First-principles data

Formula	Space group	Method	Remark	Mixing energy relative to SrGa$_4$ and SrMg$_4$ in the I4/mmm structure [meV per atom]
Sr$_2$Mg$_5$Ga$_3$	Amm2	BEEF-vdW	doubtful: the cell and its end members may not have kept one structure	-101.0